| compound | symmetry | case | theory | result |
|---|---|---|---|---|
| Zr4CN3 | R-3m | +1.5% biaxial strain in the (10-10) plane | DFT (PBEsol) | D(E) averaged from about 0.2 eV below to about 0.2 eV above E_F 0.300 states/eV per atom; total energy per atom referenced to zero strain 8.312 meV per atom; direction-averaged in-plane stress σ_ip (positive for tension) 7.400 GPa |
| SnCuO2 | No. 99 | P = 2 GPa | r²SCAN+D3(BJ) | lattice parameter a 3.789 angstrom; unit-cell edge length c 4.089 angstrom; density ρ 6.061 g cm⁻³; average distance from each atom to its closest neighbor 2.002 angstrom |
| TaCl2I2 | No. 71 | - | PBE0@PBE | calculated E_g (direct) 2.641 eV |
| NbNaCl6 | - | atomically thin sheet, -1.5% in-plane biaxial strain | HSE06@PBE | calculated E_g (direct) 3.980 eV |
| ordered Mg0.25Zn0.75O | No. 156 | (0001) plane strained biaxially by +1.5% | DFT (PBE) | ε_zz (z normal to the (0001) plane) -1.486 % |
| fcc Ti | - | (110) plane strained biaxially by -3% | optB88-vdW | D(E) averaged from about 0.2 eV below to about 0.2 eV above E_F 1.657 states/eV per atom; Fermi-surface average of v_F 3.565 10⁵ m/s; direction-averaged in-plane stress σ_ip (positive for tension) -5.248 GPa |
| InBAl2As4 | No. 6 | - | PBE0@PBE | calculated electronic band gap 1.8 eV |
| ordered HfSe1.5S0.5 | - | atomically thin sheet | DFT (PBE) | ionization potential (IP) 5.7 eV |